Simulation summary

Within r2SCAN+rVV10, zinc blende GaN co-doped with 8.33% Ca and 8.33% Hf on the cation sites (stress-free, one quasi-random Ga40Ca4Hf4N48 cell) (remark: not checked against measurements) is found to have a ΔE relative to wurtzite of 30.4 meV per formula unit. Within rev-vdW-DF2, the band of the bend of OH bonded to two Zr (the highest in wavenumber of 4 such; one mode per cell) at the reacting site after the step O-H* + MoO2Cl2 → O-MoO2Cl* + HCl on OH-terminated monoclinic ZrO$_{2}$($\bar{1}$11) (4.5 bridging OH nm⁻²) (1.3 nm² cell) (remark: not checked against measurements; the product may have lower forms) is found to have an IR intensity per cell with the field normal to the surface of 0.0 km/mol. The band of the Si-H stretch of SiH bonded to Cl and two O (one mode per cell) at the reacting site after the step O-SiHCl2* + H2O → O-SiHCl(OH)* + HCl (earlier: SiHCl3 binds at O-H and loses Cl as HCl) on amorphous SiO$_{2}$ with a surface OH density of 4.1 nm⁻² (1.5 nm² cell) was studied in rev-vdW-DF2 (remark: one small patch, and a learned potential made the glass; the product may have lower forms), where its average interatomic distance in the bonds that stretch equals 1.474 Å. Within r2SCAN+rVV10, In-doped wurtzite AlN with In on 33.3% of cation sites ((0001) film at -2% biaxial strain, one quasi-random Al32In16N48 cell) is found to have an effective coordination of Al atoms of 4.0, a mean bond length around Al of 1.890 Å, an effective coordination of In atoms of 4.0, a mean bond length around In of 2.109 Å, an effective coordination of N atoms of 3.7 and a mean bond length around N of 1.932 Å. Within HSE06 on r2SCAN geometries, an O atom (bonded to 1 In and 2 Ga; 2.72 Å from the defect) at interstitial H (charge -1; as H on metal; nearest metals Ga at 1.6 Å, Zn at 1.7 Å, Ga at 3.1 Å, Ga at 3.1 Å and Ga at 3.1 Å) in amorphous InGaZnO4 of low density (5.53 g/cm³) (remark: such values missed their lab check; a learned potential made the glass; usually not the lowest form at this charge) is found to have a ¹⁷O C_Q of 5.97 MHz. Within DD-r2SCAN, Ag on Ga's site in wurtzite GaN in P63mc (net spin 1 μB at charge -1 and 0 μB at charge -2, in a metastable form at charge -1) is found to have a ΔQ in the one-dimensional configuration coordinate diagram (-1/-2) of 1.13 amu^½ Å and a ΔR$_{max}$ between charge states -1 and -2 of 0.10 Å. Within r2SCAN + harmonic transition-state theory, fluorine diffusing interstitially in niobium trialuminide in I4/mmm (in the fastest direction, within the (001) plane, under 1 bar of F2, as if the solution stayed dilute and no compound formed) (remark: not checked against measurements; a lower path may have been missed; the barrier differs much at the rougher settings that chose the path; beyond the dilute limit, so only a formal value) is found to have a common logarithm of the permeability coefficient in atoms per metre per second at 100 °C of 21.5, a common logarithm of the permeability coefficient in atoms per metre per second at 400 °C of 20.1 and a common logarithm of the permeability coefficient in atoms per metre per second at 800 °C of 19.5. Within transition-state theory on ωB97M-V//r2SCAN+rVV10, the reaction MoOCl4 → MoOCl3* + Cl* on bare a-HfO$_{2}$ (1.19 nm² cell, gas at 10 Pa) (remark: r2SCAN+rVV10 missed its lab check on sticking probabilities; an upper limit; no saddle was found; one patch of a glass that a learned potential made) is found to have a log10 γ (γ = reaction probability per collision) at 250 °C of 0.0. Within HSE06 (relaxed in HSE06), an interstitial H2 molecule in amorphous In-Ga-Zn oxide (In:Ga:Zn = 2:3:1) (remark: a learned potential made the glass; not checked against measurements) is found to have a H$_{2}$ dissociation barrier standard deviation (lowest single hop to M–H + OH, over sites next to voids, defect charge 0) of 0.25 eV and a site-to-site standard deviation of the lowest activation energy for a single H$_{2}$ hop (sites beside voids, charge 0) of 0.45 eV. Within rev-vdW-DF2, gaseous Mo(C4H6)(C5H5)(allyl) (C4H6 has SMILES C=CC=C) (from the crystal with space group P21/c, 4 formula units per primitive cell) is found to have a dipole moment magnitude of 1.09 D and a mean Mo-C bond length of 2.305 Å. the gas-phase reaction SeH(OEt) → SeH2 + MeCHO was studied in ωB97M(2)//PBE0-D3(BJ) (remark: not checked against measurements), where its reaction enthalpy change, ΔH$_{rxn}$ (298 K) equals -39.9 kJ/mol. A carbon substitutional adjacent to an interstitial fluorine atom (C$_{\mathrm{Si}}$–F$_{\mathrm{i}}$) in silicon (charge +1, C1 but nearly Cs symmetry, local vibrational mode: the highest of 4, mainly a stretch of Si-C) was studied in r2SCAN meta-GGA, where its harmonic frequency equals 675 cm-1, its vibrational wavenumber in the harmonic approximation using a cell with 64 sites and a single k point equals 657 cm-1, its harmonic frequency with ¹³C substituted for ¹²C at the defect C atom equals 653 cm-1 and its harmonic frequency with one ²⁸Si atom 1.73 Å from the defect's F replaced by ³⁰Si equals 672 cm-1. An inhibitor layer of butanethiol (bound by BuSH → C4H9S* + H*) on bare NiSi(010), in the setting Pnma, whose b is the shortest axis (1.13 nm² cell) was studied in r2SCAN+rVV10 (remark: this method missed its lab check on layers' densities and losses; the slab has a lower form), where its incremental reaction energy per molecule from 0 to 0.9 molecules per nm² equals -2.58 eV, its incremental reaction energy per molecule from 0.9 to 1.8 molecules per nm² equals -2.35 eV, its incremental reaction energy per molecule from 1.8 to 2.7 molecules per nm² equals -1.82 eV, its incremental reaction energy per molecule from 2.7 to 3.5 molecules per nm² equals -1.86 eV, its incremental reaction energy per molecule from 3.5 to 4.4 molecules per nm² equals -1.26 eV and its incremental reaction energy per molecule from 4.4 to 5.3 molecules per nm² equals -0.33 eV. the gas-phase ion-pair formation e⁻ + InH(OEt) → InH⁻ + OEt⁺ (rearranged) + e⁻ was studied in ωB97M-V//ωB97X-D3(BJ) (remark: not checked against measurements), where its reaction threshold energy from thermochemistry at 0 K equals 7.77 eV. an additional zinc atom in the amorphous InGaZnO$_{4}$ matrix (charge +2, mean over cells) was studied in DD-PBE0 on r2SCAN geometries (remark: not checked against measurements; a learned potential made the glass; a lower path may be missing), where its E$_{m}$ for migration 10 Å away from the lowest-energy site equals 2.01 eV. An In atom (neighbours O at 2.04, 2.10, 2.12, 2.21 and 2.24 Å; nearest metal In at 3.21 Å; 3.35 Å from the defect) at an O vacancy holding two H (charge +1; as two H on metals; the missing O was bonded to 3 In and 1 Zn; nearest metals In at 2.2 Å, In at 2.2 Å, In at 2.5 Å, Zn at 2.6 Å and In at 3.3 Å) in amorphous indium-zinc oxide (2:1 In:Zn) was studied in HSE06 on r2SCAN geometries (remark: a learned potential made the glass; the structure isn't a minimum in HSE06; this method's Ga and In couplings were 30 to 70% too small in two measured radicals; the isotropic part lacks core polarization; this form is never the stable one in HSE06), where its a$_{iso}$(¹¹⁵In) equals -16.1 MHz, its principal hyperfine parameter A$_{ii}$ of ¹¹⁵In (smallest in magnitude) equals -6.5 MHz, its intermediate-magnitude principal value of the ¹¹⁵In hyperfine tensor equals -20.6 MHz and its largest-magnitude eigenvalue of the In-115 hyperfine matrix equals -21.0 MHz. Within r2SCAN on r2SCAN+rVV10 geometries, a surface Cu atom (bonded to H and 8 Cu, and to Si of the adsorbate; 0.1 Å above the adsorbate-free surface's top heavy atom; Cu-Cu 2.47 to 2.68 Å, Cu-adsorbate Si 2.38 Å; one of 2 alike) beside reacted SiH4 (split into SiH2 (on Cu) and 2 × H (on Cu)) on bare Cu(100) slab (coverage 0.99 per nm²) (remark: other products may be lower) is found to have a net Bader charge of the copper atom in the ground state of 0.04 e and a Cu Bader charge (core-hole state, incl. hole charge) of 0.55 e. gaseous HfCpCl2⁺ (singlet, cation of: dichloro(cyclopentadienyl)hafnium) was studied in ωB97X-D3(BJ), where its shortest centre–ligand Hf–C bond distance equals 2.421 Å, its longest center-to-ligand Hf–C distance equals 2.448 Å, its r(Hf-Cl) (center to ligand) equals 2.297 Å, its ∠Cl–Hf–Cl equals 116 deg and its Cl–Hf–Cp bond angle equals 121 deg. Within r2SCAN-D4/SMD//B3LYP-D4, Si-C cleavage by OH⁻(aq) in Si(OH)$_{3}$-CH$_{2}$SiH$_{3}$ (cluster model for SiC or SiCO) (6 further explicit waters, etchant at 1 mol/L, associative path) (remark: this method missed its lab check) is found to have a Gibbs free energy of the reactant complex relative to the separated reactants at 25 °C of -22.6 kJ/mol, a ΔG of TS1 for Si-O bond formation at 25 °C with respect to the separate reactants of 45.5 kJ/mol, a free energy ΔG of the reaction intermediate referenced to infinitely separated reactants (adduct, 25 °C) of 26.0 kJ/mol, a Gibbs energy of the Si–C cleavage/H-transfer transition state (TS2) at 25 °C measured from the reactants at infinite separation of 91.4 kJ/mol and a Gibbs energy ΔG of the post-reactive complex relative to the reactants at infinite separation (25 °C) of -96.0 kJ/mol. Zr3Te in I-4 (r2SCAN structure) was studied in HSE06 + Boltzmann transport with a constant mean free path (remark: the same calculation in r2SCAN missed its lab check), where its ordinary low-field Hall coefficient R$_{H}$ for B ∥ a at 295 K (negative for electrons) equals 2.40 ×10⁻¹⁰ m³/C, its ordinary Hall coefficient R$_{0}$ in the low-field limit (T = 295 K, H ∥ c, negative for electrons) equals 5.14 ×10⁻¹⁰ m³/C and its ordinary ⟨R$_{H}$⟩ (295 K, B → 0, orientation average) equals 3.31 ×10⁻¹⁰ m³/C. Within PBEsol on rescaled r2SCAN geometries, a freestanding (111) thin film (t = 0.46 nm) of aluminum in Fm$\bar{3}$m (2 atomic layers, 300 K, current along [10-1]) (remark: not checked against measurements) is found to have a ballistic conductance per unit width of 10.8 G₀/nm, a ballistic Landauer conductance per cross-sectional area G/A of 1.80 ×10¹⁵ S/m², a ballistic conductance per unit area relative to bulk of 1.24 and a conductivity relative to bulk at the same constant relaxation time of 1.09. An O atom (bonded to 3 In and 1 Zn; 2.94 Å from the defect) at interstitial H (charge +1; as a hydroxyl; nearest metals In at 2.6 Å, Ga at 2.6 Å, In at 2.7 Å, Ga at 2.8 Å and In at 2.8 Å) in amorphous indium gallium zinc oxide with an atomic ratio of In:Ga:Zn = 2:1:1 was studied in HSE06 on r2SCAN geometries (remark: such values missed their lab check; a learned potential made the glass; the sign means little, as η is near 1), where its ¹⁷O C_Q equals 1.68 MHz. Within ωB97M-V/SMD//B3LYP-D4, wet-chemical oxidation by aqueous HO$_{2}$⁻ of the Si-H bond in Si(OH)F$_{2}$-H (3 further explicit waters, etchant at 1 mol/L, multistep oxidation) (remark: this method missed its lab check) is found to have a Gibbs free energy of the reactant complex relative to the separated reactants at 25 °C of -28.2 kJ/mol, a free energy ΔG of the reaction intermediate referenced to infinitely separated reactants (adduct, 25 °C) of -44.3 kJ/mol and a Gibbs energy ΔG of the post-reactive complex relative to the reactants at infinite separation (25 °C) of -496.5 kJ/mol. the gas-phase dissociation Ru(allyl)I(CO)⁻ → Ru(allyl)(CO)⁻ + I was studied in ωB97M-V//ωB97X-D3(BJ) (remark: not checked against measurements; a ground state's spin is unsure), where its E$_{diss}$ at 0 K equals 3.87 eV. the hydrolysis of the Si-Si bond in SiH$_{2}$F-SiH$_{3}$ (a cluster model of silicon) in aqueous solution (3 further explicit waters, in pure water, associative path) was studied in LC-ωPBE-D3(BJ)/SMD//B3LYP-D4 (remark: this method missed its lab check; the change with temperature is unreliable; the vibrations don't confirm a saddle), where its log10 of the Eyring rate constant per bond (s⁻¹) in pure water at 80 °C equals -3.8 and its log10 of the Eyring rate constant per bond (s⁻¹) in pure water at 160 °C equals -2.1. an isolated V⁰–Se⁰ atom pair (lowest electronic state found, spin-unrestricted) was studied in scalar-relativistic MP2 (remark: less sure, as one determinant describes the pair poorly; unlike r2SCAN's), where its N↑ − N↓ at 1.2 Å separation equals 3. An O atom (bonded to 4 Zn at 1.94 to 2.06 Å) in amorphous gallium-zinc oxide (1:2 Ga:Zn) (defect-free, quenched sample 2) was studied in r2SCAN with semicore states (remark: such values missed their lab check; a learned potential made the glass), where its ¹⁷O C_Q equals -2.29 MHz. Within harmonic transition-state theory on RPBE//rev-vdW-DF2, the reaction CHCHCHCHC* + O* → CCHCHCHC* + OH* on Ru(10-15) is found to have a log₁₀(k$_{1}$/s⁻¹), forward step, per site with θ = 1 for each adsorbed reactant, T = 200 °C of -3.0, a log₁₀(k$_{1}$/s⁻¹), forward step, per site with θ = 1 for each adsorbed reactant, T = 300 °C of -0.2, a log₁₀(k$_{1}$/s⁻¹), forward step, per site with θ = 1 for each adsorbed reactant, T = 400 °C of 1.8 and a common logarithm of the rate constant of the back reaction in s⁻¹ per site, at 300 °C and unit coverages of -3.9. the reaction MoCp(CO)2* → Mo(CO)2* + (Cp)* on Mo(110) was studied in rev-vdW-DF2 (remark: a much lower path may exist; DFT didn't follow the whole path), where its Mo–C distance in the transition state, breaking bond equals 2.86 Å, its ν‡ (magnitude of the imaginary frequency, fixed slab) equals 57 cm-1, its net atomic Bader charges summed over the adsorbate in the transition state equals -2.62 e and its change in forward activation energy on including zero-point energy equals -0.16 eV. Within scalar-relativistic MP2, an isolated Si⁰–Sn⁰ atom pair (lowest electronic state found, classical scattering by the repulsive part of the potential, by centre-of-mass energy) (remark: not checked against measurements) is found to have a σ$_{m}$ at 100 eV of 3.85 Å², a σ$_{m}$ at 300 eV of 2.35 Å² and a σ$_{m}$ at 1000 eV of 1.23 Å². Within rev-vdW-DF2, Ru(C$_{2}$H$_{5}$)F$_{4}$ adsorbate on RuAl(100), Al-terminated is found to have a Bader net charge Q$_{ads}$ of -2.87 e, a work-function difference between the surface with and without the adsorbate, one adsorbate per 1.07 nm² of 1.19 eV and an ω$_{max}$ of the adsorbate (harmonic) of 3013 cm-1. Within r2SCAN on r2SCAN+rVV10 geometries, one N2 molecule in amorphous organosilicate dielectric (SiCOH) averaging 0.33 methyl groups per silicon atom (simulated as Si$_{30}$C$_{10}$O$_{55}$H$_{30}$) (at one cell's bottleneck, centred 0.53 Å from the nearest atom of the undisturbed glass, closest contact N to H 2.46 Å) (remark: not checked against measurements; the glass is a bond-switching model) is found to have an E$_{a}$ for permeation (highest transition state on the easiest route through the glass vs. the free gas) of 0.78 eV and an E$_{a}$ for diffusion (highest transition state on the easiest route through the glass vs. the most stable site) of 0.87 eV.